Computed values

According to PBEsol on HSE06 geometries, an O vacancy with added 2 H (charge +2; 6.0 Å into the amorphous In3GaZn2O8 from the interface; nearest its centre are In at 1.7 Å, O at 1.7 Å and In at 1.9 Å) in a stack of amorphous Al2O3 on amorphous In3GaZn2O8 (remark: atoms' shifts narrowly missed their lab check; one small model of the interface; includes a wider rearrangement of the stack; the passivant doesn't stay bonded at the defect) has a change in initial-state In 3d binding energy caused by the defect at one atom 1.7 Å from its centre of 0.78 eV, a change in initial-state O 1s binding energy caused by the defect at one atom 1.7 Å from its centre of 0.64 eV, a change in initial-state In 3d binding energy caused by the defect at one atom 1.9 Å from its centre of 0.57 eV, a change in initial-state O 1s binding energy caused by the defect at one atom 2.5 Å from its centre of 0.59 eV, a change in initial-state In 3d binding energy caused by the defect at one atom 2.9 Å from its centre of 0.85 eV and a change in initial-state O 1s binding energy caused by the defect at one atom 2.9 Å from its centre of 2.22 eV.
According to PBEsol on HSE06 geometries, an O vacancy with added F (charge +1; 0.8 Å into the amorphous InGa3Zn2O8 from the interface; nearest its centre are F at 0.0 Å, Ga at 1.9 Å and Zn at 2.0 Å) in a stack of a-HfO₂/a-InGa₃Zn₂O₈ stack (remark: atoms' shifts narrowly missed their lab check; one small model of the interface; includes a wider rearrangement of the stack) has a change in initial-state In 3d binding energy caused by the defect at one atom 3.7 Å from its centre of 0.13 eV, a change in initial-state O 1s binding energy caused by the defect at one atom 3.7 Å from its centre of 0.15 eV, a change in initial-state O 1s binding energy caused by the defect at one atom 3.8 Å from its centre of 0.17 eV and a change in initial-state In 3d binding energy caused by the defect at one atom 3.9 Å from its centre of 0.17 eV.